Calculated properties

Formula & Symmetry & Theory & Mean plasma energy ħω_p [eV] \\
\hline
Ti5ZnGa3 & P63/mcm & r2SCAN, from the Fermi surface & 1.98 \\
SrLaPb6 & P4/mmm & r2SCAN, from the Fermi surface & 5.76 \\